Task: estimate the r²SCAN result for a substitutional Mo impurity at the Sb site in Sc₂SbSe (Pnma) (1 in 8).
Answer: substitution energy 4.73 eV

Q: What does r²SCAN give for CeNi₉Si₂ (I4₁/amd)?
A: The density of states within about 0.4 eV of the Fermi level is 1.101 states/eV per atom.

Task: estimate the HSE06 result for NpPt (Cmcm).
Answer: net magnetic moment 2.05 μB per atom

Q: What does HSE06 give for a neutral Se vacancy in Ag3VSe4 (P-43m) (32-atom cell)?
A: The computed widest gap near the Fermi level is 1.580 eV and the computed gap between filled and empty levels is 1.580 eV.